First-principles data

[ωB97X-D3(BJ)] the gas-phase oxygen transfer IrCl(CO)2 + N2O → IrOCl(CO)2 + N2: Hirshfeld charge on the Ir in the first reactant = 0.11 e, N-O distance (reacting bond in the second reactant) = 1.18 Å, N-O Mayer bond order (reacting bond in the second reactant) = 1.74, Hirshfeld charge on the N at the reaction site in the second reactant = 0.22 e
[ωB97X-D3(BJ)] vapor-phase reaction of Ir(acac)(CO) with GeH₄ to form the oxidative-addition product IrH(GeH₃)(acac)(CO), acac: acetylacetonate: Hirshfeld charge on the Ir in the first reactant = 0.11 e, Ge-H distance (reacting bond in the second reactant) = 1.53 Å, Ge-H Mayer bond order (reacting bond in the second reactant) = 0.96, Hirshfeld charge on the Ge in the second reactant = 0.24 e